Computed values

ordered Cd$_{0.8}$Zn$_{0.2}$S (R3m, rhombohedral), under biaxial strain of +2.4% in the (0001) plane / PET-MAD-S 1.6 (machine-learned potential) / atomic volume: 24.8 Å^3/atom
Ba$_3$Nb$_2$TiO$_9$ (P$\bar{3}$m1, trigonal) / HSE / mean density of states in a window of roughly ±0.4 eV centred on E$_F$: 0.188 states/eV per atom
Mn$_4$NiAl$_5$ (P4/mmm, tetragonal), under biaxial strain of -1% in the (100) plane / PET-OMat-S (machine-learned potential) / atomic volume: 12.8 Å^3/atom
PbFBr, ultrathin sheet, at the lattice parameters of PbFI / HSE03 / calculated minimum direct band gap: 4.201 eV / hole conductivity effective mass (directional harmonic mean): 0.943 m_0
Ti$_2$Rh$_2$Co$_2$ZnAl (Imma, orthorhombic) / r²SCAN / formation energy: -0.68 eV atom⁻¹
Ag$_2$CdSnSe$_4$ (Aem2, orthorhombic) / PET-OMat-S (machine-learned potential) / formation energy: -0.29 eV atom⁻¹; vs expt.: Ag2CdSnSe4 (orthorhombic, Cmc21): formation enthalpy -300.8 kJ/mol (298 K, EMF)
V$_8$CrMo (C2/m, monoclinic) / HSE (remark: doubtful: it includes the strain energy of another functional's geometry) / formation energy: 0.06 eV atom⁻¹
NbRuCoGa (F$\bar{4}$3m, cubic) / r²SCAN / elastic stiffness constant C$_{12}$: 187.4 GPa / elastic stiffness constant C$_{44}$: 112.6 GPa / maximum local spin moment: 1.190 Bohr magnetons / Poisson's ratio (Hill): 0.340 / longitudinal sound velocity v$_l$ (polycrystalline): 5.790 km/s / polycrystalline transverse sound velocity: 2.851 km/s
GaAlPSb (P2/m) / PET-OMAD-S (machine-learned potential) / formation energy: -0.04 eV atom⁻¹
β-acetonitrile (C$_2$H$_3$N), pressurized to 4 GPa / evGW0@PBEsol / calculated minimum direct band gap: 10.12 eV
FrLiHgTe2 (I-4m2) / HSE / formation energy: -0.88 eV atom⁻¹
Ti$_2$Ir$_2$Co$_2$CdGa (P$\bar{4}$m2, tetragonal) / OFR2 / calculated E$_{gap}$: 0.00 eV
ordered Hf$_{0.5}$Ti$_{2.5}$C$_2$ (P3m1, trigonal), pressurized to 16 GPa / r2SCAN+SOC / atomic volume: 11.7 Å^3/atom
Cd$_6$Be$_2$Se$_5$Te$_3$ (P3m1, trigonal) / r²SCAN / hole conductivity effective mass (directional harmonic mean): 0.309 m_0
Hf$_3$O$_5$ (C2/c, monoclinic) / MACE-MPA-0 (machine-learned potential) / atomic volume: 12.8 Å^3/atom
Ag$_{13}$In$_3$ (Amm2, orthorhombic), -1% [100] uniaxial strain / r2SCAN+SOC / mean density of states in a window of roughly ±0.4 eV centred on E$_F$: 0.286 states/eV per atom
PdCuAsSeS (Cmc2$_1$, orthorhombic) / r²SCAN / unit-cell edge length a: 3.844 Å / b-axis lattice constant: 16.19 Å / unit-cell edge length c: 5.989 Å / ρ: 6.345 g/cm3 / nearest-neighbor distance averaged over all atoms: 2.326 Å
PdGeS$_4$ (P2/m, monoclinic) / MS1 (remark: doubtful: it includes the strain energy of another functional's geometry) / formation energy: -0.26 eV atom⁻¹
TaMoSi (P$\bar{6}$2m, hexagonal) / OFR2 / formation energy: -0.52 eV atom⁻¹
MgSnF$_6$ (Fm$\bar{3}$m, cubic) / GGA-PBEsol / calculated E$_{gap}$: 4.92 eV
Co$_8$NiPt (P3m1, trigonal) / PET-OMat-S (machine-learned potential) (remark: without LO-TO splitting) / maximum zone-center phonon frequency (no LO-TO splitting): 293 cm-1
Mg$_2$Pt$_4$B (Cmmm, orthorhombic), pressurized to 3 GPa / vdW-DF3-opt1 / mean density of states in a window of roughly ±0.2 eV centred on E$_F$: 0.296 states/eV per atom
Au$_5$Ge (R32, rhombohedral) / HSE / mean density of states in a window of roughly ±0.2 eV centred on E$_F$: 0.240 states/eV per atom
C$_3$H$_5$F$_5$NNb (Pna2$_1$, orthorhombic) / r2SCAN+rVV10 / formation energy: -1.40 eV atom⁻¹
Cs$_2$FeBrF$_6$ (I4/mmm, tetragonal), -2.4% [110] uniaxial strain / rMS-RPBEl / maximum local spin moment: 2.761 Bohr magnetons
Zn$_4$NiMnGa$_2$ (P4/mmm, tetragonal) / GGA-PBEsol (remark: not the ground state) / lowest zone-center optical phonon frequency (negative if imaginary): -96.98 cm-1
WTiPt$_2$ (Cmmm, orthorhombic) / GGA-PBEsol / lowest zone-center optical phonon frequency (negative if imaginary): 93.80 cm-1
MgZn3O4 (Pm) / GGA-PBEsol (remark: doubtful) / mean high-frequency relative permittivity: 4.412 / isotropically averaged refractive index n(λ → ∞): 2.100
IrGa$_4$Al (I4/mcm, tetragonal), under biaxial strain of -1.2% in the (001) plane / HSE / calculated E$_{gap}$: 0.00 eV
Ti2NbMn3 (P4/mmm), -0.75% uniaxial strain along [001] / GGA-PBEsol / mean density of states in a window of roughly ±0.2 eV centred on E$_F$: 0.875 states/eV per atom / strain energy: 0.749 meV per atom / axial stress under uniaxial loading (tensile positive): -2.452 GPa
Co$_5$Fe$_3$ (Cmmm, orthorhombic) / GGA-PBEsol / unit-cell edge length a: 5.656 Å / b-axis lattice constant: 7.825 Å / unit-cell edge length c: 3.913 Å
Se (Cmme, orthorhombic), pressurized to 6 GPa / LDA / mean density of states in a window of roughly ±0.4 eV centred on E$_F$: 0.483 states/eV per atom